Computed values

At the r²SCAN level, Ta2V3Cr (R-3m) shows a V/N of 14.6 Å^3/atom.
According to HSE, CdAg2GeTe2Se2 (C2, no. 5) (biaxial ε∥ = +0.75%, (100) plane) has a V/N of 29.5 Å^3/atom.